{"formula": "NaN3", "sg": "Cmce", "xc": "HSE06 hybrid DFT", "calculated lowest direct bandgap [eV]": 5.36}